clean Pt(111) surface versus an a-SiO2 surface with 4.1 OH groups per nm², initial uptake of tricarbonyl(trimethylenemethane)ruthenium after the inhibitor (dimethylamino)trimethylsilane (100 Pa; a layer with a one-molecule gap in each cell wherever it stays), P_prec = 10 Pa / transition-state theory on r2SCAN+rVV10 (no better than guessing on published processes) (remark: this method missed its lab check on sticking probabilities; first steps on ideal surfaces, not a film's selectivity; one patch of a glass that a learned potential made; the reference surface relaxed to a lower form; the slab has a lower form; this approach missed its lab check on selectivity; uptake on Pt(111) may be too high; uptake on SiO2 is rough) / log10 of the uptake rate on Pt(111) over that on SiO2 (150 °C) 18.1